InGa2AlN2P2 in Pm
functional: hybrid DFT (HSE06)
energy of mixing from Ga3AlN2P2 and In3AlN2P2 in the Amm2 structure: 15.72 meV/atom

In2GaAlN2P2 in Amm2
functional: PBEsol+D3
energy of mixing from Ga3AlN2P2 and In3AlN2P2 in the Amm2 structure: -3.093 meV/atom